Task: estimate the transition-state theory on r2SCAN+rVV10 result for the reaction [C4H7O]* + MoF6 → F* + [C4H7O]MoF5* at a full inhibitor layer of butanal (bound by butanal → C4H7O* + ½ H2; 5.9 per nm²), less one molecule per cell, on clean Mo(110) (10 Pa gas pressure, 1.54 nm² cell) (remark: not checked against measurements; from a constrained structure, not a true saddle; the adsorbed precursor is ionized, so this holds only at about one per cell; with estimated vibrations).
Answer: log10 of the first-order pre-exponential factor for reaction of the adsorbed species in s⁻¹ at 400 °C 12.3 and log10 of the rate constant from the adsorbed state in s⁻¹ at 400 °C 8.5